Within PBEsol on HSE06 geometries, an oxygen self-interstitial in corundum (Al2O3) (charge -1, spin 1/2, about C2 symmetry, nucleus: Al with 7 O at 1.85 to 2.14 Å, 1.85 Å from the atom with the most spin, mean of 2 alike) (remark: this charge is never the stable one; the isotropic part lacks core polarization) is found to have an isotropic ²⁷Al hyperfine coupling a of -23.2 MHz and an axial ²⁷Al hyperfine coupling b (A∥ = a + 2b) of 0.82 MHz.